Calculations on a surface Ta atom (bonded to H and 3 N; level with the adsorbate-free surface's top heavy atom) beside reacted MeOH (split into CH3O (on Ta) and H (on Ta)) on bare θ-TaN(0001), ending in Ta (coverage 1.12 per nm²) with RPBE ΔSCF on r2SCAN+rVV10 geometries (remark: its lab check passed, but had no case like this; the surface is metastable, as it has a lower form; other products may be lower) yield a tantalum 4f7/2 core-electron binding energy shift (ΔCEBE) from the same level in the substrate of -0.84 eV.